First-principles data

r2SCAN+SOC gives In substituting for Si (site 4 of 9) in GeSi9C2 (space group Cm) (1 in 18) (remark: doubtful: it includes the strain energy of another functional's geometry) a substitution energy of 1.51 eV.
PBEsol+D3(BJ) gives the Hg(Ga) defect in rhombohedral AlGaIn2O6 (space group R3, no. 146) (1 in 4) (remark: doubtful: it includes the strain energy of another functional's geometry) a substitution energy of 6.03 eV.
MACE-MPA-0 (machine-learned potential) gives the Sn(Sb) defect (next to 1 Ga and 3 In) in trigonal GaIn2AsSb2 (space group P3m1, no. 156) (1 in 8) a substitution energy of 0.42 eV.
r²SCAN gives the Al(Sn) defect in trigonal SnGe6Si (space group P3m1, no. 156) (1 in 4) a substitution energy of -0.33 eV.
r2SCAN+rVV10 predicts that Fe substituting for Mo in W3MoS8 (space group Imm2) (1 in 4) (remark: doubtful: it includes the strain energy of another functional's geometry) has a substitution energy of 3.54 eV.
DFT-LDA gives the As(S) defect (site 2 of 3) in trigonal TiZrS3Se (space group P3m1, no. 156) (1 in 12) a substitution energy of 2.41 eV.
GGA-PBEsol gives the Mg(Sc) defect (site 5 of 5) in trigonal Sc5InN5Sb (space group P3m1, no. 156) (1 in 15) (remark: doubtful) a substitution energy of 2.54 eV.
MACE-MPA-0+D3(BJ) (machine-learned potential) predicts that the Bi(Hf) defect (next to 6 Se) in trigonal HfSeS (space group P-3m1, no. 164) (1 in 12) has a substitution energy of 4.20 eV.